Calculated properties

SrCaNI [R3m, no. 160], neutral $\mathrm{Sr_{Ca}}$, 28-atom supercell, referenced to the pure elements by r²SCAN+rVV10 => E$_{form}$ 0.16 eV